We ran r2SCAN meta-GGA on BaAgAl6 (space group P4/mmm) and found that its ωp is 4.43 eV, its rms Fermi velocity ⟨v_F²⟩^(1/2) is 7.53 ×10⁵ m/s, its ρ0λ product is 20.4 ×10⁻¹⁶ Ω m², its plasma frequency along the direction where it is lowest is 3.10 eV, its plasma frequency along the direction where it is highest is 4.97 eV and its ρλ along the most favorable axis is 16.4 ×10⁻¹⁶ Ω m².

When Y4RhSeS2 (space group P2/m) is calculated with r2SCAN meta-GGA, the ωp is 2.86 eV, the rms Fermi velocity ⟨v_F²⟩^(1/2) is 3.41 ×10⁵ m/s, the ρ0λ product is 22.1 ×10⁻¹⁶ Ω m², the plasma frequency along the direction where it is lowest is 2.45 eV, the plasma frequency along the direction where it is highest is 3.16 eV and the ρλ along the most favorable axis is 18.3 ×10⁻¹⁶ Ω m².